Calculated properties

When the aqueous species Ce(C2H3O2)(OH)(H2O)6²⁺ (tricapped trigonal prismatic, singlet, ligand bound by 2 carboxyl O; ligand, in any protonation state: acetate) is calculated with ωB97M-V/SMD//B3LYP-D4 with no outer waters, the WBI_min(Ce–O_carboxyl) is 0.44, the largest cerium–carboxyl oxygen Wiberg bond order is 0.47, the Ce–OH Wiberg bond index is 1.32, the minimum Ce–water Wiberg bond order is 0.32 and the WBI_max(Ce–OH₂) is 0.36.